Simulation summary

According to PBEsol, the neutral V$_{\mathrm{Ru}}$ defect in monoclinic RuFeS$_{4}$ (P2/m) (+1.5% biaxial epitaxial strain on (010) (ordered-phase indexing), 24-atom simulation cell, elemental phases as reference) has an E$_{f}$ of 2.76 eV.
At the revPBE level, the (110) face of cubic AgPb (Pm-3m) (film 15.5 angstroms in thickness) shows a WF of 3.94 eV.